We ran DFT-PBEsol on the Σ9 (552)/(-1-12)[1-10] asymmetric tilt grain boundary in bcc W (remark: not checked against measurements; the cut leaves faces that lie above the crystal's plain ones) and found that its separation work is 5.42 J/m². When polar o-ZrO2 with 12.5% of the cations replaced by Y and 3.12% of the O sites left vacant as compensation (Zr28Y4O62 SQS (one configuration), (111) film, in-plane strain 0% biaxial, single domain, long axis labelled 1, polarization axis labelled 3 with its sense taken from the fluorite parent) is calculated with DFT (LDA) (remark: not checked against measurements; a more distorted form of the stress-free polar phase is lower), the piezoelectric stress coefficient e33 is -0.79 C/m², the piezoelectric stress coefficient e31 is 1.50 C/m², the piezoelectric stress coefficient e32 is -1.00 C/m², the piezoelectric stress coefficient e15 is 0.18 C/m² and the piezoelectric stress coefficient e24 is 0.94 C/m². We ran r2SCAN+rVV10 on the reaction O-H* + AlMe2Cl → O-AlMeCl* + CH4 (first ligand exchange) on hydroxylated ZrO2 (monoclinic) (-111), 4.5 bridging OH/nm^2 (1.33 nm² slab cell) (remark: not checked against measurements) and found that its adsorption energy of the reactant before it reacts (negative values mean binding) is -2.60 eV, its reaction energy from separated reactants to separated products is -3.53 eV, its reaction energy from separated reactants to adsorbed products, before desorption is -3.64 eV and its desorption energy of the gaseous product is 0.12 eV. We ran PBEsol + Boltzmann transport with a constant relaxation time on intermetallic SrPtSn (Pnma, No. 62) (at the r2SCAN equilibrium geometry, lattice constants ordered b < a < c) (remark: the same calculation in r2SCAN missed its lab check on Hall coefficients for a constant mean free path; the mean Hall coefficient's sign depends on the scattering that is assumed) and found that its ordinary low-field Hall coefficient R_H for B ∥ a at 295 K (negative for electrons) is 5.31 ×10⁻¹⁰ m³/C, its weak-field ordinary Hall coefficient at 295 K with the magnetic field along the b axis is -2.23 ×10⁻¹⁰ m³/C, its low-field ordinary Hall coefficient R_H at 295 K for B ∥ c is 2.92 ×10⁻¹⁰ m³/C and its directionally averaged low-field Hall coefficient R_0 at T = 295 K is 2.00 ×10⁻¹⁰ m³/C. When Cu on Mo's site in MoP (P-6m2) is calculated with DFT (r2SCAN), the partial charge on copper from Bader analysis is 0.42 e, the μ(Cu) is 0.0 Bohr magnetons, the relaxation volume ΔV_rel is 0.6 Å³, the d_min(Cu-P) is 2.46 Å and the d_min(Cu-Mo) is 3.16 Å. We ran DFT (r2SCAN) on the 24 In atoms in a-InGaZnO4 obtained at a quenching rate of 3 K ps⁻¹ (quenched sample no. 3, free of defects) (remark: such values missed their lab check, which had only other elements; a learned potential made the glass) and found that its avg. ¹¹⁵In QCC magnitude (C_Q, all sites) is 203 MHz, its mean absolute ¹¹⁵In quadrupolar coupling constant C_Q over the 9 sites coordinated by 5 O atoms is 204 MHz and its mean absolute ¹¹⁵In quadrupolar coupling constant C_Q over the 14 sites coordinated by 6 O atoms is 195 MHz. When the gas-phase ion-pair formation e⁻ + Si(O)Me2 → Si(O)Me⁻ + CH3⁺ + e⁻ is calculated with ωB97M-V//ωB97X-D3(BJ) (remark: not checked against measurements), the thermodynamic energy threshold E_thr at 0 K is 11.48 eV. When an O atom (neighbours Ga at 1.84 Å (which has 3 O), Ga at 1.87 Å (4 O), Zn at 2.20 Å (5 O), Zn at 2.23 Å (5 O); 2.95 Å from the defect) at an O vacancy (charge +1; the missing O was bonded to 3 Ga; nearest metals Ga at 1.7 Å, Ga at 1.9 Å, Ga at 2.1 Å, Ga at 2.8 Å and Zn at 3.1 Å) in a-Ga-Zn-O (cation ratio Ga:Zn = 5:1) is calculated with HSE06 on r2SCAN geometries (remark: a learned potential made the glass; this form is never the stable one in HSE06), the s-orbital spin population in the atom's PAW sphere is 0.004 electrons and the p contribution to the atom's net spin in its projector augmented-wave (PAW) sphere is 0.054 electrons. We ran r2SCAN on HSE06 geometries on a vacancy on the Si sublattice neighboring a C-on-Si substitution in low quartz (silica) (charge -3, spin 1/2, about C1 symmetry, nucleus: O with 2 Si at 1.60 to 1.62 Å, part of the defect, 3.67 Å from the atom with the most spin) (remark: HSE06, which gave the structure, may spread the hole too far) and found that its ¹⁷O quadrupole coupling constant is -5.51 MHz and its ∫(ρ↑ − ρ↓) dV over the atom's Voronoi cell is 0.000 electrons. When P on Si's site next to interstitial O in 4H-SiC (P63mc) (4H polytype, charge -1, on the Si site with 4 C at 1.88 to 1.89 Å, atom: P with 1 O at 1.77 Å and 4 C at 1.88 to 1.92 Å, part of the defect) is calculated with DFT (r2SCAN), the net Bader charge on P in the ground state is 2.13 e. When w-GaN:Sc with Sc at 8.33% of cation sites ((0001) film, equibiaxial strain +1%, one SQS realization (Ga44Sc4N48), single polarization domain) is calculated with r2SCAN+rVV10 (remark: not checked against measurements), the elastic modulus C11 is 324 GPa, the elastic modulus C12 is 125 GPa, the elastic modulus C13 is 104 GPa, the elastic modulus C33 is 332 GPa and the elastic modulus C44 is 93 GPa. We ran DFT (r2SCAN) on an O atom (neighbours Ga at 1.81 Å (which has 3 O), Zn at 1.99 Å (5 O), Zn at 2.03 Å (3 O), Zn at 2.11 Å (4 O); 2.68 Å from the defect) at an O vacancy holding one H (charge 0; as H on metal; the missing O was bonded to 2 Ga and 1 Zn; nearest metals Zn at 1.6 Å, Ga at 1.8 Å, Zn at 3.0 Å, Ga at 3.0 Å and Zn at 3.4 Å) in a-Ga-Zn-O (cation ratio Ga:Zn = 1:2) (remark: not checked against measurements; a learned potential made the glass; this form is never the stable one in HSE06) and found that its A_iso(¹⁷O) is -33.8 MHz, its smallest-magnitude principal value of the ¹⁷O hyperfine tensor is -18.7 MHz, its intermediate-magnitude principal value of the ¹⁷O hyperfine tensor is -18.8 MHz and its largest-magnitude ¹⁷O A-tensor principal component is -64.0 MHz. We ran r2SCAN+rVV10//rev-vdW-DF2 on the reaction AlH(CH3)* → Al(CH3)* + H* on Al-terminated Al3Ta(110) (remark: this method puts whole depositions too far uphill) and found that its reaction energy relative to isolated adsorbed species, without coadsorbate interactions is 0.72 eV. When an O atom (bonded to 2 In and 2 Ga at 1.84 to 2.53 Å) in amorphous In-Ga-Zn-O (In:Ga:Zn = 2:3:1) (quenched sample no. 1, free of defects) is calculated with DFT (r2SCAN) (remark: such values missed their lab check; a learned potential made the glass), the C_Q(¹⁷O) is 3.89 MHz and the EFG asymmetry parameter η is 0.68. When an O atom (bonded to 1 In, 2 Ga and 1 Zn at 1.88 to 2.30 Å) in amorphous In-Ga-Zn-O (In:Ga:Zn = 2:2:1) (quenched sample no. 6, free of defects) is calculated with HSE06 on r2SCAN geometries (remark: such values missed their lab check; a learned potential made the glass), the C_Q(¹⁷O) is 4.77 MHz. We ran LAK + Boltzmann transport with a constant mean free path on the barium magnesium silicide BaMg4Si3 (P4/mmm, No. 123) (DFT-r2SCAN optimised crystal structure) (remark: the same calculation in r2SCAN missed its lab check; its Fermi surface is small, so slight doping could change this greatly) and found that its ordinary low-field Hall coefficient R_H for B ∥ a at 295 K (negative for electrons) is 316 ×10⁻¹⁰ m³/C, its low-field ordinary Hall coefficient R_H at 295 K for B ∥ c is -140 ×10⁻¹⁰ m³/C and its directionally averaged low-field Hall coefficient R_0 at T = 295 K is 164 ×10⁻¹⁰ m³/C. We ran LDA on r2SCAN+rVV10 geometries on Ag_Li at the 180° (11-20) DW in R3c-LiNbO3 (Y wall, defect charge 0, fractional position (0.25, 0.25, 0.25) in the non-polar parent's rhombohedral cell, areal density one defect per 82 Å²) (remark: not checked against measurements) and found that its barrier to the wall stepping through the defect in the more favourable direction is 0.046 eV, its activation energy of the single wall step that crosses the defect, taken in the harder direction is 0.157 eV, its highest overall energy barrier for domain-wall motion past the defect in the easier direction is 0.264 eV, its E_a for domain-wall motion past the defect (overall, hard direction) is 0.271 eV and its DW migration barrier, defect-free, same wall area is 0.141 eV. We ran r2SCAN+rVV10 on monoclinic (P21/c) ZrO2 with Ce on 6.25% of the cation sites (clamped to the polar phase's (001) plane at +1% biaxial strain, in its own lowest orientation, one quasi-random Zr30Ce2O64 cell) and found that its lattice parameter β of the monoclinic cell is 98.8 °, its volume per cation is 35.64 Å³ and its average biaxial film stress σ_f (compressive negative) is 3.1 GPa. We ran RPBE//rev-vdW-DF2 on the reaction Ru(Me-amd)2(CO)2(g) + SiH4(g) → Ru(s) + SiH3N(C(CH3)(NCH3))(CH3)(g) + CH3NHCHCH2(g) + CH2NH(g) + 2 CO(g) (Me-amd: N,N'-dimethylacetamidinate) (remark: this method missed its lab check, putting depositions too far uphill) and found that its ZPE-uncorrected reaction energy (electronic energies only) is 1.95 eV, its reaction free energy at 200 °C with each gas at 1 bar is -0.38 eV, its reaction free energy at 300 °C with each gas at 1 bar is -0.84 eV and its reaction free energy at 400 °C with each gas at 1 bar is -1.29 eV. We ran DFT (r2SCAN) on a Cl-on-Al substitution in intermetallic Ni2Al3 (P-3m1, No. 164) (Al site, Wyckoff position 2d) (remark: not checked against measurements) and found that its formation energy relative to the most stable Cl site in the extreme Ni-rich limit, where a native defect has zero formation energy is 0.31 eV, its formation energy relative to the most stable Cl site in the extreme Al-rich limit, where a native defect has zero formation energy is 1.95 eV and its defect formation energy relative to the lowest-energy Cl site, with chemical potentials halfway between their extremes is 1.13 eV. When the reaction Si-C + HF → Si-F + H-C of one molecule with one Si-C bond in a-SiBCN (8 at.% H, Si28B24N54C8H10 supercell) (product geometry after breaking one typical 1.9 Å bond that joined the target Si (neighbors: 3 N, 1 C) to the leaving C (neighbors: 2 B, 2 Si, angles to this bond 99°, 107° and 119°)) is calculated with r2SCAN+rVV10 (remark: the glass is a bond-switching model; other bonds change too; the molecule splits at another bond first), the internuclear distance r between the attacked silicon and the leaving carbon is 3.82 Å, the Si(attacked)–F(molecule) distance is 1.57 Å, the interatomic distance between the reacting molecule's F and the migrating H is 3.41 Å and the internuclear distance r from the migrating H to the leaving-group C is 1.10 Å. We ran DFT (r2SCAN) on an O atom (bonded to 4 Zn; 3.63 Å from the defect) at an O vacancy holding two H (charge 0; as two H on metals; the missing O was bonded to 4 Zn; nearest metals Zn at 1.9 Å, Zn at 2.0 Å, Zn at 2.1 Å, Zn at 2.1 Å and Zn at 3.7 Å) in amorphous In-Ga-Zn-O (In:Ga:Zn = 1:1:4) (remark: such values missed their lab check; a learned potential made the glass; includes a lasting rearrangement of the glass) and found that its C_Q(¹⁷O) is 0.61 MHz and its EFG asymmetry parameter η is 0.75. When bcc Mo(100) with a single H adatom per supercell (lateral cell area of 159 Å²) is calculated with LAK + Boltzmann transport (remark: the same calculation in r2SCAN missed its lab check; the bare face reconstructs in this cell), the fraction of drift momentum lost in surface scattering, 1 - p (0 if specular) is 0.676, the surface-scattering contribution to the resistivity–thickness product per surface, thick-film limit is 9.09 μΩ cm nm, the per-defect diffuse scattering cross section is 7.0 Å² and the rise in ρd above the clean-surface value, normalised to one defect per nm² is 0.94 μΩ cm nm. We ran DFT (r2SCAN) on an O atom (bonded to 2 In and 2 Zn; 3.06 Å from the defect) at interstitial H (charge -1; as a hydroxyl; nearest metals Zn at 2.4 Å, Zn at 2.5 Å, In at 2.6 Å, In at 2.6 Å and In at 2.7 Å) in amorphous In-Ga-Zn-O (In:Ga:Zn = 2:1:3) (remark: not checked against measurements; a learned potential made the glass; metals trap two of the electrons, and in HSE06 such forms are almost never as stable as charge +1; includes a lasting rearrangement of the glass; without the cell's charged background, about 0.2 eV higher per unit of positive charge; with the core hole its sign may differ) and found that its initial-state oxygen 1s core-electron binding energy minus its mean value in the film without defects is 0.18 eV and its initial-state ΔBE(O 1s) vs. the same atom without the defect is -0.12 eV. When scission of surface-bound Rh(C2H4)2 into surface-bound Rh(C2H4) and C2H4 on the Al/Rh termination of RhAl(110) is calculated with r2SCAN+rVV10//rev-vdW-DF2 (remark: the same calculation in rev-vdW-DF2 missed its lab check), the energy barrier for the surface reaction from the adsorbed initial state is 1.13 eV. When CCHCHCHCHC* + O* -> CCHCHCCHC* + OH* on Rh (111) is calculated with r2SCAN+rVV10//rev-vdW-DF2 (remark: not checked against measurements; the slab's lower magnetic state isn't used), the reaction energy relative to isolated adsorbed species, without coadsorbate interactions is 0.37 eV. When L11 PtCu (R-3m) is calculated with DFT-PBEsol, the lattice parameter a (hexagonal setting) is 2.700 Å and the c (hexagonal axes) is 12.736 Å. We ran vdW-DF2 on CH3 adsorbed on clean cubic TaN(100) (distorted) (molecularly adsorbed at 0.65 per nm²) (remark: the same calculation in r2SCAN+rVV10 missed its lab check; the thin slab distorts; the surface is metastable, as it has a lower form) and found that its adsorption energy E_ads (negative = exothermic) is -2.36 eV. When the reaction O-H* + HfCp(NMe2)3 → O-Hf(C5H5)(NMe2)2* + HNMe2 (HfCp(NMe2)3 = (cyclopentadienyl)tris(dimethylamido)hafnium) at a full inhibitor layer of trimethoxy(propyl)silane (bound by Si(nPr)(OMe)3 + H* → SiC5H13O2* + CH4O; 2.5 per nm²) on a-HfO2 slab with 6.7 surface OH per nm² (10 Pa gas pressure, 1.19 nm² cell) is calculated with transition-state theory on ωB97M-V//r2SCAN+rVV10 (remark: not checked against measurements; from a constrained structure, not a true saddle; one patch of a glass that a learned potential made; with estimated vibrations), the log10 of the rate constant from the adsorbed state in s⁻¹ at 250 °C is -30.2. When a single gas-phase pair of neutral Ti and Pd atoms (lowest state identified, negative values mean the palladium end is negative) is calculated with scalar-relativistic r2SCAN, the dipole moment function μ(R) at R = 1.2 Å is -3.48 D, the dipole moment function μ(R) at R = 1.3 Å is -0.64 D, the dipole moment function μ(R) at R = 1.4 Å is -0.92 D, the dipole moment function μ(R) at R = 1.5 Å is -1.11 D, the dipole moment function μ(R) at R = 1.6 Å is -1.30 D and the dipole moment function μ(R) at R = 1.8 Å is -1.87 D. We ran r2SCAN+rVV10 on the reaction N-AlMeCl* + NH2 → N-AlCl(CH2)* + NH3 (hydrogen abstraction by a radical; following N-H* + AlMe2Cl → N-AlMeCl* + CH4; the grafted Al is bonded to one N and one NH2 of the surface) on NH2/H-terminated AlN(10-10) (one NH2 per surface Al, one H per surface N) (periodic cell with a 0.93 nm² cross section) (remark: charges from the smooth valence density) and found that its Bader partial charge q of the C reaction center in the transition state is -0.74 e, its Bader partial charge q of the H reaction center in the transition state is 0.22 e and its Bader partial charge q of the N reaction center in the transition state is -0.99 e. When interstitial H neighboring substitutional Ag in diamond cubic silicon (charge +1, spin 1/2, about C1 symmetry, nucleus: Si with 3 Si at 2.32 to 2.35 Å and 1 Ag at 2.52 Å, with the most spin) is calculated with hybrid DFT (HSE06), the ∫(ρ↑ − ρ↓) dV over the atom's Voronoi cell is 0.310 electrons, the s-orbital spin population in the atom's PAW sphere is 0.014 electrons and the l = 1 component of the spin population in the atom's PAW sphere is 0.124 electrons.